Calculated properties

| crystal | space group | functional | computed difference between the lowest direct and fundamental band gaps (E_dir − E_g) in DD-RSH-CAM [eV] |
|---|---|---|---|
| tetragonal BaSe3 | P-421m | DD-RSH-CAM with spin-orbit coupling | 0.07 |
| tetragonal AgGaSnS4 | I-4 | DD-RSH-CAM with spin-orbit coupling | 0.00 |
| Al4SiO8 | C2/m | DD-RSH-CAM | 0.05 |
| Ag2HgSiSe4 | I-42m | DD-RSH-CAM with spin-orbit coupling | 0.03 |
| SnWO4 | Pna21 | DD-RSH-CAM with spin-orbit coupling | 0.01 |
| tetragonal ZrO2 | - | DD-RSH-CAM with spin-orbit coupling | 0.08 |
| tetragonal Cu2GaAlTe4 | I-4 | DD-RSH-CAM with spin-orbit coupling | 0.16 |
| Y4Al2O9 | P21/c | DD-RSH-CAM with spin-orbit coupling | 0.07 |
| brownmillerite Sr2ScGaO5 | - | DD-RSH-CAM with spin-orbit coupling | 0.00 |
| monoclinic ScSbS3 | P21/m | DD-RSH-CAM with spin-orbit coupling | 0.42 |
| tetragonal LaAgOTe | P4/nmm | DD-RSH-CAM with spin-orbit coupling | 0.00 |
| orthorhombic LiCaSb | Pnma | DD-RSH-CAM with spin-orbit coupling | 0.00 |
| monoclinic InNbO4 | C2/m | DD-RSH-CAM with spin-orbit coupling | 0.33 |
| M-type LuTaO4 | C2/c | DD-RSH-CAM with spin-orbit coupling | 0.14 |
| melilite-type Ca2BeSi2O7 | - | DD-RSH-CAM | 0.28 |
| WZ InP | - | DD-RSH-CAM with spin-orbit coupling | 0.00 |